Computed values

With r2SCAN, we obtain for Pd6ScTe [P4/mmm, #123] an E_form of -0.5 eV per atom.

With PET-OMAD-S (machine-learned potential), we obtain for Al3CuRh4 [Pmmm, #47] (at 3 GPa) a mean atomic volume of 13 Å3/atom.